DFT results

SrLa2In6 [P6/mmm, #191] / r2SCAN / modulus of elasticity in shear 31.0 GPa / elastic modulus 76.6 GPa / transverse contraction ratio 0.23 / theoretical density 6.75 g cm⁻³ / bulk modulus under hydrostatic loading 44.3 GPa / Ranganathan–Ostoja-Starzewski anisotropy index 1.6